First-principles data

| Formula | Case | Theory | Remark | log10(net TOF / s⁻¹) at 150 °C, without competing reactions | log10(net TOF / s⁻¹) at 250 °C, without competing reactions | log10(net TOF / s⁻¹) at 350 °C, without competing reactions | log10(net TOF / s⁻¹) at 450 °C, without competing reactions |
|---|---|---|---|---|---|---|---|
| model SiOCH: methylated a-SiO2, 2.8 Si-CH3 nm⁻², 1.4 OH nm⁻² | reaction Hthd → thd* + H* (by O-H scission, opening one of the surface's Si-O bonds; Hthd = 2,2,6,6-tetramethyl-3,5-heptanedione (enol)), surface cell area 1.45 nm², p = 10 Pa | transition-state theory on ωB97M-V//r²SCAN+rVV10 | r2SCAN+rVV10 missed its lab check on sticking probabilities; one patch of a glass that a learned potential made; the product can fall back, so it assumes a further step that takes 1 s; the slab may have a lower form; with estimated vibrations | -13.3 | -13.8 | -14.2 | -14.4 |